At the r²SCAN ΔSCF on r²SCAN+rVV10 geometries level, an F atom (bonded to C) of intact adsorbed CH2F2 on surface-hydroxylated m-HfO2(-111) (2.3 OH_t and 2.3 OH_br per nm²) (coverage 0.76 per nm²) (remark: its lab check passed, but had no case like this) shows a binding energy Eb of the fluorine 1s level with respect to the vacuum level of the surface without adsorbates (calibrated to one measured line) of 693.11 eV.